DFT results

ilmenite-type ZnGeO3 (space group R-3); r2SCAN+rVV10; bulk modulus B: 202 GPa
Rb2SrSnO4(100) (space group I-4); r2SCAN meta-GGA; H2 adsorption energy ΔE_ads in the molecular state from r2SCAN: -0.16 eV
KSr2Ni5Ge5 (space group P4/mmm); r2SCAN+rVV10; mass density: 5.62 g/cm³; formation energy ΔE_cp relative to the most competing phases: 34 meV/atom; atomization energy per atom: 4.26 eV atom⁻¹; Fermi-level density of states: 0.59 per eV per atom
LiNiBi(101) (space group Pnma); r2SCAN meta-GGA (remark: on (101), nearest to Ni); energy barrier for dissociating gaseous H2 on the surface (r²SCAN): 0.08 eV
W2O5 (space group P2/m); r2SCAN+U; maximum local magnetic moment: 0.66 μ_B; volume magnetization μ_0M: 0.00 T; absolute value of the spin polarization at E_F: 0.00 %; energetic preference for ferromagnetism over the lowest-lying alternative ordering: -11 meV per magnetic atom
Nb4CN2 (space group I4/mmm); DFT (PBEsol); bulk modulus B: 286 GPa
Sr3PbSe4 (space group I4/mmm); r2SCAN+rVV10; bulk modulus B: 48 GPa
IrPtGe2 (space group Pmn21); r2SCAN meta-GGA; magnetic moment per atom: 0.0 μ_B/atom
KTlGa2S4 (space group C2/c); r2SCAN+rVV10; shear elastic modulus: 15 GPa; elastic modulus (E): 39 GPa
LaV2ReO10 (space group I4/m); HSE06 hybrid DFT; calculated smallest direct gap: 4.37 eV; calculated energy gap including spin-orbit interaction: 4.29 eV
Ba2Bi2O5 (space group Pbam); the study of doping limits (r2SCAN, against HSE06's band edges); p-type Fermi level limit above E_v: -0.52 eV
ErTi31C31H (space group C2/m); r2SCAN meta-GGA; shear elastic modulus: 185 GPa; elastic modulus (E): 446 GPa
Hf5Ge2Si3O20 (space group I-4); r2SCAN meta-GGA; shear elastic modulus: 111 GPa; elastic modulus (E): 290 GPa
Sm5Pt2Pb (space group I4/mcm); r2SCAN meta-GGA; mass density: 10.19 g/cm³; formation energy ΔE_cp relative to the most competing phases: 8 meV/atom; Fermi-level density of states: 0.83 per eV per atom
ordered Hf0.5Ti0.5Ga2(114) (space group I-4m2); r2SCAN meta-GGA; surface energy: 1.4 J/m^2
ThHf2O6 (space group C2/m); r2SCAN meta-GGA; bulk modulus B: 147 GPa